DFT results

According to ωB97M-V//r²SCAN+rVV10, H2S on the chlorinated monoclinic HfO2(-111) slab, terminal Cl at 2.3 nm⁻² and bridging Cl at 6.9 nm⁻² (molecularly adsorbed at 0.76 per nm²) (remark: not checked against measurements) has an adsorption energy (negative if bound) of -0.27 eV.
At the r²SCAN+rVV10 level, SiMe3(NEt2) adsorbed on Si(100)-(2×1), with one H on each dimer atom (molecularly adsorbed at 0.85 per nm²) (remark: not checked against measurements) shows an adsorption energy (negative if bound) of -0.55 eV.
At the RPBE-D3//r²SCAN+rVV10 level, atomic O adsorbed on GaAs(100)-(2×2), ending in As-S pairs (surface concentration 0.78E14 cm-2) (remark: not checked against measurements; a bond of the surface opens) shows an adsorption energy (negative if bound) of -4.72 eV and an adsorption energy (against half a free O2 molecule) of -1.82 eV.
At the RPBE//rev-vdW-DF2 level, AlI on Cu(111) (remark: the same calculation in rev-vdW-DF2 missed its lab check) shows an adsorption energy (negative if bound) of -1.81 eV and a formation energy (against Al(s), HI(g) and H2(g)) of -1.40 eV.
At the HSE06-D3//r²SCAN+rVV10 level, 1,2,4-triazole adsorbed on bare Cu2O(111) (molecularly adsorbed at 0.81 per nm²) shows an adsorption energy (negative if bound) of -2.06 eV.
At the rev-vdW-DF2 level, SiH2F2 adsorbate on NbSi2(10-12), Si-terminated (remark: this method missed its lab check; some starts fell apart, so it may be short-lived) shows an adsorption energy (negative if bound) of -0.85 eV and a formation energy (against HF(g), SiH4(g) and H2(g)) of -3.32 eV.
According to RPBE//rev-vdW-DF2, O2 adsorbed on Mo/Si-terminated tetragonal MoSi2(110) (remark: the same calculation in rev-vdW-DF2 missed its lab check; some starts fell apart, so it may be short-lived) has an adsorption energy (negative if bound) of -2.09 eV and a formation energy (against H2O(g) and H2(g)) of 2.63 eV.
At the RPBE-D3//r²SCAN+rVV10 level, HCl on OCH3-functionalized α-cristobalite SiO2(101) (4.9 OCH3 per nm²) (molecularly adsorbed at 0.61 per nm²) (remark: not checked against measurements) shows an adsorption energy (negative if bound) of -0.34 eV.
According to RPBE//rev-vdW-DF2, TaCl4 adsorbate on TaSi2(10-12), Si-terminated (remark: the same calculation in rev-vdW-DF2 missed its lab check; some starts fell apart, so it may be short-lived) has an adsorption energy (negative if bound) of -0.94 eV and a formation energy (against Ta(s), HCl(g) and H2(g)) of -3.31 eV.
According to rev-vdW-DF2, adsorbed CH3CH2CH3 on Sc–Si-terminated ScSi(010) (lattice constants ordered c < a < b) (remark: this method missed its lab check; the program warned about an electronic state) has an adsorption energy (negative if bound) of -0.51 eV and a formation energy (against CH4(g) and H2(g)) of 0.82 eV.
According to RPBE-D3//r²SCAN+rVV10, HfCp2Cl2 adsorbed on Si0.5Ge0.5(100)-(2×1), with one H on each dimer atom (molecularly adsorbed at 0.82 per nm²) (remark: not checked against measurements; one random arrangement of the alloy) has an adsorption energy (negative if bound) of -0.58 eV.
According to rev-vdW-DF2//r²SCAN+rVV10, CoCp2 adsorbed on bare rutile SnO2(110) (molecularly adsorbed at 0.78 per nm²) (remark: not checked against measurements; a self-trapped state could be lower; the gap nearly closes, so it's sensitive to the cell and method; depends on the slab's thickness) has an adsorption energy (negative if bound) of -2.59 eV.